Q: What does HISS give for interstitial oxygen close to the interface of o-Hf0.5Zr0.5O2(100) with amorphous SiO2 (amorphous SiO2 layer, 1.0 Å away from interface 2, bonded to 1 oxygen when the charge is +2, and to 1 hafnium and 1 silicon when it is -2) (remark: one site in one model; shallow levels aren't counted; includes a wider rearrangement of the stack; the defect moves or rebonds away from this site; its depth differs with its charge)?
A: The most stable charge state for EF at the valence band maximum of orthorhombic Hf0.5Zr0.5O2 is 2 e and the favored charge state at EF = EC of orthorhombic Hf0.5Zr0.5O2 is -2 e.